First-principles data

Compound; Case; Method; Remark; Result
Si-substituted γ-InSe (R3m, 6.25% Si on the In site, 1.1×10²¹ cm⁻³); bulk layered crystal, periodic neutral dopants, site beside 3 Se and 1 In (upper half of its layer, along z), undoped r2SCAN+rVV10 lattice, site symmetry 3m, no SOC; r2SCAN on r2SCAN+rVV10 geometries; "not checked against measurements; another form is close in energy, and other methods may prefer it"; "valence-band shift ΔE_v relative to the undoped crystal, aligned at the host cores -0.084 eV; valence-band-edge spectral weight after doping 96 %; Si character of the VBM 0.9 %; CBM shift upon doping, with host-core alignment -0.339 eV; spectral weight retained by the conduction band edge 67 %; Si character at the bottom of the conduction band 11 %"
ZnTe (F-43m) with Cu on 6.25% of the Zn sites (1.1×10²¹ cm⁻³); periodic array of neutral dopants, at the undoped r2SCAN+rVV10 lattice, no spin-orbit coupling; DFT-r2SCAN; not checked against measurements; "valence-band shift ΔE_v relative to the undoped crystal, aligned at the host cores 0.211 eV; valence-band-edge spectral weight after doping 88 %; Cu character of the VBM 13 %; CBM shift upon doping, with host-core alignment 0.080 eV; spectral weight retained by the conduction band edge 99 %; Cu character at the bottom of the conduction band 1.4 %"
Tl-doped β-Ga2O3 (C2/m, 1.67% of Ga sites substituted, 6.3×10²⁰ cm⁻³); charge-neutral periodic doping, site bonded to 6 oxygen atoms, cell fixed to the undoped r2SCAN lattice, dopant site symmetry m, no spin-orbit interaction; TASK on r2SCAN geometries; "not checked against measurements; another form is close in energy, and other methods may prefer it"; "valence-band shift ΔE_v relative to the undoped crystal, aligned at the host cores -0.006 eV; valence-band-edge spectral weight after doping 98 %; Tl character of the VBM 1.6 %; CBM shift upon doping, with host-core alignment -0.149 eV; spectral weight retained by the conduction band edge 92 %; Tl character at the bottom of the conduction band 11 %"
InAs (F-43m) at a substitutional Zr doping level of 5.6×10²⁰ cm⁻³ (In-site dopant fraction x = 3.12%); periodic array of neutral dopants, at the undoped r2SCAN+rVV10 lattice, site symmetry 222, no spin-orbit coupling; LAK on r2SCAN geometries; "not checked against measurements; another form is close in energy, and other methods may prefer it; dopant states pin the Fermi level, so the carrier count is an estimate"; "valence-band shift ΔE_v relative to the undoped crystal, aligned at the host cores -0.095 eV; valence-band-edge spectral weight after doping 93 %; Zr character of the VBM 2.2 %; exchange splitting of the valence band maximum (minority minus majority spin) 0.006 eV; CBM shift upon doping, with host-core alignment 0.079 eV; spectral weight retained by the conduction band edge 95 %"